First-principles data

cubic LaOH (F-43m) by HSE12s -> calculated E_gap 4.87 eV
AuBi (Fm-3m), (110) surface, 18.6 Å film by DFT-HSE06 -> calculated E_gap 0.00 eV